Pd5Cu2In intermetallic in No. 139
functional: DFT-r2SCAN
average Bader charge of Pd: -0.25 e
average Bader charge of Cu: 0.23 e
average Bader charge of In: 0.78 e

lead iron neptunium oxide PbFeNpO6 in No. 163
functional: r2SCAN+U
average Bader charge of Pb: 1.56 e
average Bader charge of Fe: 1.92 e
average Bader charge of Np: 2.92 e
average Bader charge of O: -1.07 e

Si2Te3S in No. 8
functional: r2SCAN+rVV10
average Bader charge of Si: 1.36 e
average Bader charge of Te: -0.46 e
average Bader charge of S: -1.34 e

pseudo-hollandite TlCr5S8
functional: DFT-r2SCAN
average Bader charge of Tl: 0.71 e
average Bader charge of Cr: 1.40 e
average Bader charge of S: -0.96 e

Sr2Mg4Zn3Al intermetallic in No. 115
functional: DFT-r2SCAN
average Bader charge of Sr: 1.32 e
average Bader charge of Mg: 1.20 e
average Bader charge of Zn: -1.98 e
average Bader charge of Al: -1.50 e

Y7C2Bi3 in No. 65
functional: r2SCAN+rVV10
average Bader charge of Y: 1.48 e
average Bader charge of C: -2.37 e
average Bader charge of Bi: -1.88 e

RhGe13Si17P in Pm
functional: DFT-r2SCAN
average Bader charge of Rh: -0.86 e
average Bader charge of Ge: -0.19 e
average Bader charge of Si: 0.23 e
average Bader charge of P: -0.65 e

La3Pt7Au2 intermetallic in No. 166
functional: DFT-r2SCAN
average Bader charge of La: 1.65 e
average Bader charge of Pt: -0.60 e
average Bader charge of Au: -0.37 e

SrSbAs in Cm
functional: r2SCAN+rVV10
average Bader charge of Sr: 1.39 e
average Bader charge of Sb: -0.45 e
average Bader charge of As: -0.94 e

Ti5NbMn4 in P4/mmm
functional: DFT-r2SCAN
average Bader charge of Ti: 1.07 e
average Bader charge of Nb: -0.60 e
average Bader charge of Mn: -1.19 e

calcium thorium chloride CaThCl6 in No. 148
functional: r2SCAN+rVV10
average Bader charge of Ca: 1.62 e
average Bader charge of Th: 2.65 e
average Bader charge of Cl: -0.71 e

C17H9ClN2O2 in P-1
functional: r2SCAN+rVV10
average Bader charge of C: 0.26 e
average Bader charge of H: 0.09 e
average Bader charge of O: -1.21 e
average Bader charge of N: -1.29 e
average Bader charge of Cl: -0.25 e

CaLa2Au in Cmcm
functional: DFT-r2SCAN
average Bader charge of Ca: 1.15 e
average Bader charge of La: 0.51 e
average Bader charge of Au: -2.17 e

Fe2Al intermetallic in No. 12
functional: DFT-r2SCAN
average Bader charge of Fe: -0.54 e
average Bader charge of Al: 1.08 e

CaMg8Ag4 in I4/mmm
functional: DFT-r2SCAN
average Bader charge of Ca: 1.34 e
average Bader charge of Mg: 1.14 e
average Bader charge of Ag: -2.62 e

Cs2VI2Cl4 in Immm
functional: r2SCAN+U+rVV10
average Bader charge of Cs: 0.86 e
average Bader charge of V: 1.81 e
average Bader charge of I: -0.48 e
average Bader charge of Cl: -0.64 e

yttrium nickel platinum oxide Y2NiPtO6 in No. 14
functional: r2SCAN+U
average Bader charge of Y: 2.25 e
average Bader charge of Ni: 1.33 e
average Bader charge of Pt: 1.51 e
average Bader charge of O: -1.22 e

SrAu10Sn intermetallic in No. 47
functional: DFT-r2SCAN
average Bader charge of Sr: 1.52 e
average Bader charge of Au: -0.22 e
average Bader charge of Sn: 0.69 e

Ba6IrPtAu2 intermetallic in No. 146
functional: DFT-r2SCAN
average Bader charge of Ba: 1.08 e
average Bader charge of Ir: -1.97 e
average Bader charge of Pt: -1.70 e
average Bader charge of Au: -1.40 e

lead protactinium bromide Pb2PaBr8 in No. 12
functional: r2SCAN+rVV10
average Bader charge of Pb: 1.18 e
average Bader charge of Pa: 2.31 e
average Bader charge of Br: -0.58 e

Ni3V(PO4)4 in No. 6
functional: r2SCAN+U
average Bader charge of Ni: 1.48 e
average Bader charge of V: 2.39 e
average Bader charge of P: 3.86 e
average Bader charge of O: -1.39 e

Ti4Zn5Ga2 intermetallic in No. 10
functional: DFT-r2SCAN
average Bader charge of Ti: 1.05 e
average Bader charge of Zn: -0.54 e
average Bader charge of Ga: -0.76 e

(C2H10N2)(C4H2O4) in No. 2
functional: r2SCAN+rVV10
average Bader charge of C: 0.67 e
average Bader charge of H: 0.29 e
average Bader charge of O: -1.27 e
average Bader charge of N: -1.20 e

Na2YGaCl6 in R3
functional: r2SCAN+rVV10
average Bader charge of Na: 0.88 e
average Bader charge of Y: 2.18 e
average Bader charge of Ga: 0.77 e
average Bader charge of Cl: -0.79 e

LaNi3Cu2 intermetallic in No. 65
functional: DFT-r2SCAN
average Bader charge of La: 1.43 e
average Bader charge of Ni: -0.32 e
average Bader charge of Cu: -0.23 e

CdCl2·2H2O in C2/m
functional: r2SCAN+rVV10
average Bader charge of Cd: 1.32 e
average Bader charge of O: -1.23 e
average Bader charge of H: 0.62 e
average Bader charge of Cl: -0.67 e

copper manganese tin telluride Cu2MnSnTe4 in No. 121
functional: r2SCAN+rVV10
average Bader charge of Cu: 0.21 e
average Bader charge of Mn: 0.93 e
average Bader charge of Sn: 0.77 e
average Bader charge of Te: -0.53 e

CuV2Se2S2 in No. 216
functional: DFT-r2SCAN
average Bader charge of Cu: 0.54 e
average Bader charge of V: 1.47 e
average Bader charge of Se: -0.77 e
average Bader charge of S: -0.97 e

scandium iron nickel carbide ScFe2NiC in No. 123
functional: DFT-r2SCAN
average Bader charge of Sc: 1.52 e
average Bader charge of Fe: 0.07 e
average Bader charge of Ni: -0.25 e
average Bader charge of C: -1.41 e

Mg3In2Sn intermetallic in No. 123
functional: DFT-r2SCAN
average Bader charge of Mg: 1.44 e
average Bader charge of In: -1.45 e
average Bader charge of Sn: -1.41 e

FeCo intermetallic in No. 74
functional: DFT-r2SCAN
average Bader charge of Fe: 0.19 e
average Bader charge of Co: -0.19 e

type-IV clathrate Si
functional: DFT-r2SCAN
average Bader charge of Si: 0.00 e